DFT results

Compound	Space group	Case	Functional	Remark	Result
monoclinic hafnia	-	defect pair of Ba replacing Hf and F replacing O, O site, CN = 3 (Hf), d$_{avg}$ = 2.08 Å, M = 1 μB (q = +2), 0 μB (q = +1)	HSE	the host also self-traps holes; from an extrapolated curve; such barriers missed their lab check, and real ones can be far lower	ΔE$_b$ for hole capture, q = +1 (classical, from potential energy curves along the configuration coordinate) 0.09 eV; E$_b$ (Marcus), hole capture, q = +1 0.11 eV
α-quartz SiO2	P3221	Ge on Si's site next to interstitial H, net spin 0 μB at charge +1 and 1 μB at charge 0	HSE06 + one-dimensional multiphonon theory	it has rearranged away from the named sites; one charge is never the lowest (negative U); one vibration describes it poorly; depends on where the coupling is taken; such values missed their lab check badly, and real capture can be far faster	hole-capture cross section of the 0 charge state at 300 K, direct multiphonon process 2.9e-21 cm²; hole-capture cross section of the 0 charge state at 150 K, direct multiphonon process 1.6e-21 cm²; hole-capture cross section of the 0 charge state at 450 K, direct multiphonon process 7.2e-21 cm²; C$_p$ (300 K, direct multiphonon capture, defect charge q = 0 before capture) 1.6e-14 cm³/s; local Arrhenius activation energy of the cross-section for capturing a hole at charge 0, near 300 K 0.04 eV